Simulation summary

Q: What does G₀W₀@r2SCAN (with r2SCAN's spin-orbit coupling added) give for MgHg2Se3 (Imm2)?
A: The theoretical excess of the least direct gap over the band gap by G0W0 with spin-orbit coupling is 0.00 eV.

Task: estimate the G₀W₀@r2SCAN (with r2SCAN's spin-orbit coupling added) result for orthorhombic Ba2Sc2O5 (#55).
Answer: theoretical excess of the least direct gap over the band gap by G0W0 with spin-orbit coupling 0.13 eV

Q: What does G₀W₀@r2SCAN (with r2SCAN's spin-orbit coupling added) give for ilmenite CdTiO3 (#148)?
A: The theoretical excess of the least direct gap over the band gap by G0W0 with spin-orbit coupling is 0.11 eV.

Task: estimate the G₀W₀@r2SCAN (with r2SCAN's spin-orbit coupling added) result for Sr3Al2O6 (I4/mmm).
Answer: theoretical excess of the least direct gap over the band gap by G0W0 with spin-orbit coupling 0.16 eV